First-principles data

[HSE] bixbyite In2O3 (space group Ia-3), Li on In's site, charge -1, spin 1/2, on the In site with 6 O at a mean 2.19 Å, about C1 symmetry (remark: this charge is never the stable one): net spin on all the In atoms = -0.02 electrons, net spin on all the Li atoms = 0.00 electrons, net spin on all the O atoms = 1.02 electrons